Simulation summary

Task: estimate the HSE06 result for tetragonal LaVO$_4$ [I4$_1$/amd].
Answer: computed smallest valence-to-conduction band gap at the same k-point 4.703 eV

Task: estimate the optB88-vdW result for Y4S [R-3m].
Answer: N(E) within ~0.2 eV of E$_F$ 1.202 states/eV per atom

Task: estimate the MACE-MPA-0 (machine-learned potential) result for TaZrMo$_4$ [F-43m] (remark: without LO-TO splitting).
Answer: highest-frequency Γ mode without LO–TO splitting 235 cm^-1

Task: estimate the PET-MAD-S 1.6 (machine-learned potential) result for Cu6InGa [P-6m2].
Answer: wavenumber of the lowest-lying optical phonon at the Brillouin zone centre (negative if imaginary) 97.01 cm^-1

Q: What does r2SCAN give for Ba$_2$ScO$_3$F [P4/nmm]?
A: The wavenumber of the lowest-lying optical phonon at the Brillouin zone centre (negative if imaginary) is 45.18 cm^-1, the orientation-averaged phonon thermal conductivity at 300 K is 3.498 W/m-K, the lattice thermal conductivity κ$_⊥$ (normal to c) at 300 K is 4.310 W/m-K, the lattice thermal conductivity in the c direction at 300 K is 1.875 W/m-K and the mean phonon thermal conductivity κ$_{ph}$ at 300 K, excluding phonon-isotope scattering is 3.503 W/m-K.

Q: What does PBEsol give for CsKScBiS$_4$ [P2/m]?
A: The bulk modulus B is 47 GPa.

Task: estimate the PBEsol result for A15 V3Ir [Pm-3n] (+3.6% biaxial strain in the (111) plane) (remark: without LO-TO splitting).
Answer: highest-frequency Γ mode without LO–TO splitting 310 cm^-1

Q: What does r2SCAN give for Mo$_2$IrRh [P4/mmm] ((001) plane strained biaxially by +1.6%) (remark: without LO-TO splitting)?
A: The highest-frequency Γ mode without LO–TO splitting is 188 cm^-1.

Task: estimate the rVV10 result for InGaSSe [P6$_3$mc].
Answer: second-order elastic constant C$_{33}$ 40.80 GPa, second-order elastic constant C$_{44}$ 7.68 GPa and Poisson's ratio (Voigt–Reuss–Hill average) 0.289

Task: estimate the HSE06+BSE result for LuScCu2O4 [P-3m1] (remark: doubtful).
Answer: exciton binding energy (lowest direct state) 0.482 eV, E$_X$ (lowest bright state) 3.370 eV and refractive index at 589 nm including excitonic effects 2.447

Task: estimate the PBEsol result for FeIn [Cmmm].
Answer: net spin moment 0.96 μB/atom

Q: What does SevenNet-l3i5 (machine-learned potential) give for Y$_2$ScIn$_2$ [Immm] (remark: doubtful: it relaxed to a cell whose proportions differ from the given one's by over 8%; without LO-TO splitting)?
A: The highest-frequency Γ mode without LO–TO splitting is 154 cm^-1.